Simulation summary

Compound & Symmetry & Functional & Hydrostatic charge constant (d_h) [pC/N] & Maximum shear-mode piezoelectric charge coefficient [pC/N] & Maximum thickness-shear mode (TSM) coupling k² [%] \\
\hline
LiMgScWN4 & Pc & r2SCAN & 13.0 & 34.0 & 25.4 \\